Simulation summary

| Compound | Symmetry | Method | Remark | Result |
|---|---|---|---|---|
| S | P2_12_12_1 | r²SCAN with spin–orbit coupling | - | energy separation of the spin-split valence bands 3 meV; spin splitting of the conduction band 0.00 meV |
| Mg2CrRh9 intermetallic | P4/mmm | r²SCAN | - | unscreened plasma frequency 4.14 eV; square root of the mean-square Fermi velocity 3.19 ×10⁵ m/s; ρλ 10.4 ×10⁻¹⁶ Ω m²; ħω_p,min 3.54 eV; maximum plasma frequency 4.41 eV; ρ × λ (best axis) 9.22 ×10⁻¹⁶ Ω m² |
| LaAs3O9 | Cmcm | r²SCAN | - | As 4p electron count per atom (filled states) 1.2; mean energy of the filled arsenic 4p states measured from the valence band edge -6.24 eV; O 2p electron count per atom (filled states) 4.9; mean energy of the filled oxygen 2p states measured from the valence band edge -3.05 eV |
| Y6IrTe5 | C2/m | r²SCAN+rVV10 | - | electronic DOS at the Fermi energy 0.45 per eV per atom |
| lithium platinum iodide (Li2PtI6) | R-3 | r²SCAN+rVV10 | - | electron effective mass m* 1.40 mₑ |
| rubidium zinc tin chloride (Rb2ZnSnCl6) | P1 | r²SCAN+rVV10 | - | effective mass of electrons at an angle of 19° to the normal of the ab plane 0.47 mₑ; effective mass of electrons at an angle of 14° to [110] 1.4 mₑ; effective mass of electrons at an angle of 13° to [1−11] 4.0 mₑ |
| C26H22O10 | P-1 | r²SCAN+rVV10 | - | energy spacing of the two uppermost valence bands 0.09 eV |
| LiMo2O5(AsO4) | Pmmn | r²SCAN | - | r2SCAN band gap before spin-orbit correction 3.10 eV |
| Yb4YO(BO3)3 | Cm | r²SCAN | - | average atomic basin volume of ytterbium from Bader analysis 14.6 Å³; average atomic basin volume of yttrium from Bader analysis 13.0 Å³; average atomic basin volume of boron from Bader analysis 1.7 Å³; average atomic basin volume of oxygen from Bader analysis 14.9 Å³ |
| MgTaCoRu | F-43m | r²SCAN | - | incompressibility 178 GPa |
| La4Sb2PSe | P2/m | r²SCAN+rVV10 | - | CIELAB lightness L* 63; CIELAB red-green coordinate a* 0.00; color parameter b* -4; chroma C* 4 |
| MnGa intermetallic | I4/mmm | r²SCAN | - | shear modulus G 44.2 GPa; E 111 GPa; ν 0.26; mass density 6.55 g/cm^3; inverse volume compressibility 76.6 GPa; universal elastic anisotropy (AU) 0.13 |
| VW2Ir9 intermetallic | P4/mmm | r²SCAN | - | formation energy -0.38 eV per atom |
| C13H10NO2P | C2 | r²SCAN+rVV10 | - | hole effective mass mh* at 6° to the [10−1] axis 4.2 mₑ; hole effective mass mh* at 30° to the [101] axis 12 mₑ; b-axis hole effective mass 30 mₑ |
| PbBi2F8 | C2/m | r²SCAN shifted to the HSE06 gap with spin–orbit coupling | - | photon energy at which the direct absorption coefficient reaches 1 μm⁻¹ 5.04 eV; theoretical absorption onset relative to the band gap 0.14 eV; photon energy at which the direct absorption coefficient reaches 10 μm⁻¹ 5.31 eV; coefficient of direct absorption for 589 nm light 0.00 per μm; photovoltaic efficiency limit of a 0.5 μm film from direct optical transitions 0.0 % |
| tantalum chromium germanide (TaCrGe) | P-62m | r²SCAN | - | formation energy -0.21 eV per atom |
| ScCu2Zn9 intermetallic | P6/mmm | r²SCAN | - | electronic DOS at the Fermi energy 0.23 per eV per atom |
| CuCrZrS4 | Cm | r²SCAN | - | maximum integrated spin magnetization within an atomic sphere 2.74 Bohr magnetons |
| CaSn2GeTe4 | P2/m | HSE06 | - | theoretical band-gap energy 0.51 eV |
| potassium gadolinium beryllium sulfide (KGdBeS3) | Cmcm | r²SCAN | - | energy separation to the next valence band of the same spin 0.00 eV |
| CsLaPo2 | R-3m | r²SCAN+rVV10 | - | Po 6p electron count per atom (filled states) 4.8; mean energy of the filled polonium 6p states measured from the valence band edge -1.23 eV |
| CaTi2O4 | Cmcm | r²SCAN+U | - | hole mass along the a-axis 4.3 mₑ; mh* along c 10 mₑ; b-axis hole effective mass 12 mₑ |
| Rb2KZnBr5 | I4/mcm | HSE06 | - | theoretical band-gap energy 4.80 eV |
| BiGa2AlSe6 | C2/c | r²SCAN shifted to the HSE06 gap with spin–orbit coupling | - | refractive index n (λ → ∞) 2.70; ε∞ 7.29; n at 589 nm 3.27; birefringence Δn at long wavelengths 0.280; double refraction for 589 nm light 0.846; photon energy at which the direct absorption coefficient reaches 1 μm⁻¹ 2.02 eV |
| indium gallium sulfide (InGaS3) | Cmc2_1 | r²SCAN+rVV10 | - | In 5s electron count per atom (filled states) 0.9; mean energy of the filled indium 5s states measured from the valence band edge -5.80 eV; In 5p electron count per atom (filled states) 1.5; Ga 4s electron count per atom (filled states) 1.0; mean energy of the filled gallium 4s states measured from the valence band edge -7.07 eV; Ga 4p electron count per atom (filled states) 1.7 |
| Sr2Pt4ZnSi3 | P-4m2 | r²SCAN | - | strontium electric field gradient (Vzz) -1.88 ×10²¹ V/m²; Sr quadrupolar asymmetry parameter ηQ 0.90; size of the Sr NMR quadrupolar coupling CQ 13.9 MHz; position of the highest-frequency peak in the strontium NQR spectrum 2.15 MHz; zinc electric field gradient (Vzz) 3.85 ×10²¹ V/m²; Zn quadrupolar asymmetry parameter ηQ 0.00 |
| TlY(BO3)2 | R-3 | r²SCAN | - | r2SCAN band gap before spin-orbit correction 2.85 eV |
| barium calcium ruthenium oxide (Ba3CaRu2O9) | P-3m1 | r²SCAN | - | mean Bader charge on barium atoms 1.60 e; mean Bader charge on calcium atoms 1.56 e; mean Bader charge on ruthenium atoms 2.09 e; mean Bader charge on oxygen atoms -1.17 e |
| MgRhIn3 | Cmcm | r²SCAN | - | absorption cross section per unit volume of a small sphere in water from 400 to 700 nm 14 μm²/μm³; absorption cross section per unit volume of a small sphere in water from 700 to 1350 nm 3.5 μm²/μm³ |
| Ba2CaCuMn2F14 | C2/c | r²SCAN+U | - | energy above the convex hull 0.0 meV/atom; mass density 4.58 g/cm^3 |
| barium niobium sulfide (Ba6Nb5S17) | P1 | r²SCAN+rVV10 shifted to the HSE06 gap | - | theoretical absorption onset relative to the band gap 0.10 eV; photon energy at which the direct absorption coefficient reaches 10 μm⁻¹ 0.65 eV; coefficient of direct absorption for 589 nm light 15 per μm; photovoltaic efficiency limit of a 0.5 μm film from direct optical transitions 14.9 % |
| Y2Ni2Se | R-3m | r²SCAN | metallic, and in good metals electrons carry most of the heat | Pugh ratio (K/G) 2.53; longitudinal wave speed cL 4.78 km/s; transverse sound velocity 2.43 km/s; average sound velocity 2.73 km/s; characteristic Debye temperature Θ 298 K; minimum phonon thermal conductivity 0.72 W/mK |